Simulation summary

r2SCAN predicts that CSi3Tb5 [P63/mcm] has a volume of 22.4 Å3/atom.
r2SCAN+rVV10 gives Br4CsIK2 [C2/c] a volume of 41.2 Å3/atom.
r2SCAN predicts that CaRu2Sb2 [I4/mmm] has a volume of 21.7 Å3/atom.
r2SCAN+rVV10 predicts that Ag2Cl6CuSr [P1] has a volume of 24.1 Å3/atom.